First-principles data

Task: estimate the PBEsol+SOC result for CoPtCu2 in P4mm.
Answer: N(E) within ~0.2 eV of EF 0.711 states/eV per atom, maximum site-projected spin moment 1.651 Bohr magnetons and magnitude of the largest atomic orbital magnetic moment 0.056 Bohr magnetons

Task: estimate the HSEsol result for a (11-20) slab of hexagonal AlCuTi in P-6m2 (slab thickness = 8.4 Å).
Answer: N(E) within ~0.2 eV of EF 0.634 states/eV per atom

Q: What does BEEF-vdW give for the (11-20) surface of Nb2VWC3 in R3m (7.7 Å film)?
A: The N(E) within ~0.2 eV of EF is 0.541 states/eV per atom.

Q: What does DFT (r2SCAN) give for a (11-20) slab of rhombohedral Al4AgNi3 in R3m (slab thickness = 6.8 Å)?
A: The N(E) within ~0.2 eV of EF is 0.554 states/eV per atom, the spin polarization near EF is -41.26 % and the maximum site-projected spin moment is 0.897 Bohr magnetons.

Q: What does DFT (r2SCAN) give for a (101) slab of tetragonal Fe2GdB2 in I4/mmm (slab thickness = 6.7 Å)?
A: The N(E) within ~0.2 eV of EF is 0.396 states/eV per atom, the spin polarization near EF is 24.88 % and the maximum site-projected spin moment is 6.954 Bohr magnetons.

Q: What does WC give for a (11-20) slab of trigonal BiInAu in P3m1 (slab thickness = 7.0 Å) (remark: doubtful)?
A: The N(E) within ~0.2 eV of EF is 0.443 states/eV per atom.

Q: What does OFR2 give for orthorhombic GaNiPt4 in Cmmm?
A: The N(E) within ~0.2 eV of EF is 0.743 states/eV per atom, the spin polarization near EF is -24.97 % and the maximum site-projected spin moment is 0.709 Bohr magnetons.

Q: What does HISS give for a (100) slab of tetragonal AuPdSrSi2 in I-4m2 (slab thickness = 8.7 Å)?
A: The N(E) within ~0.2 eV of EF is 0.457 states/eV per atom.

Q: What does hybrid DFT (HSE06) give for a (010) slab of monoclinic NiRhY3 in P21/m (slab thickness = 3.9 Å)?
A: The N(E) within ~0.2 eV of EF is 0.527 states/eV per atom.

Q: What does rev-vdW-DF2 give for the (001) surface of Ta2Pd in Fmmm (12.8 Å film)?
A: The N(E) within ~0.2 eV of EF is 0.983 states/eV per atom.

Task: estimate the DFT-LDA result for a (110) slab of orthorhombic Mo2WGe4Si2 in Fmm2 (slab thickness = 8.0 Å).
Answer: N(E) within ~0.2 eV of EF 0.500 states/eV per atom

Q: What does HISS give for a (100) slab of tetragonal Cu5Pd4 in I4/mmm (slab thickness = 8.0 Å)?
A: The N(E) within ~0.2 eV of EF is 0.295 states/eV per atom.

Task: estimate the BEEF-vdW result for Cu5Al4 in I4/mmm.
Answer: N(E) within ~0.2 eV of EF 0.316 states/eV per atom

Q: What does BEEF-vdW give for a sheet of ZrNiBi in Cmcm (1 layer)?
A: The N(E) within ~0.2 eV of EF is 0.600 states/eV per atom.

Task: estimate the hybrid DFT (HSE06) result for tetragonal ErSF in P4/nmm (remark: not the ground state).
Answer: N(E) within ~0.2 eV of EF 1.068 states/eV per atom, spin polarization near EF -96.65 % and maximum site-projected spin moment 2.856 Bohr magnetons

Q: What does DFT-LDA give for a (010) slab of orthorhombic Cu5Ni in Amm2 (slab thickness = 7.5 Å)?
A: The N(E) within ~0.2 eV of EF is 0.442 states/eV per atom.